With r2SCAN, we obtain for HfMn2Ge2 [I4/mmm] a largest atom-resolved magnetic moment of 2.61 μB, a spontaneous magnetization of 0.74 T, a Fermi-level spin polarization magnitude of 6 % and an energy change from FM to the most stable non-FM ordering of 34 meV per magnetic atom.
Calculations on Na2DyScSe4 [R-3m] with LDA (remark: 4f levels left out) yield a computed energy band gap of 1.28 eV.
With HSE06+D3, we obtain for ScOI [Pmmn] a computed min. direct gap of 3.39 eV, a mass density of 4.72 g/cm³ and an energy relative to competing phases of 28 meV/atom.
Calculations on Ti4Ni4Be2Si5 [I4/mmm] with r2SCAN yield a mass density of 5.26 g/cm³, an energy relative to competing phases of 18 meV/atom, a cohesive energy Ec of 5.25 eV/atom and a density of states at the Fermi level of 0.55 per eV per atom.
With PBE, we obtain for Nb2NTe2 [R-3m] a magnetic moment of 0.00 μ_B/atom.
Calculations on orthorhombic perovskite LaMnO3 with r2SCAN+U+rVV10 yield a magnetic moment of 0.80 μ_B/atom.
With PBE0, we obtain for Lu2TeO6 [P212121] a bandgap calculated with the PBE0 hybrid functional of 5.90 eV.
Calculations on LiAgIn2S4 [I-4] with r2SCANh yield a computed energy band gap of 2.40 eV.
With r2SCAN, we obtain for U2Re2Os [R-3m] a volume of 18.0 A^3/atom.
Calculations on Nb3InH [Ama2] with r2SCAN yield an E_f of -0.16 eV/atom.
Calculations on La3TaO4N2 [Pc] with r2SCAN yield an E_f of -2.85 eV/atom.
With r2SCAN+U+rVV10, we obtain for NbMoCl7 [C2/m] a largest atom-resolved magnetic moment of 2.15 μB, a spontaneous magnetization of 0.00 T and an energy change from FM to the most stable non-FM ordering of -4 meV per magnetic atom.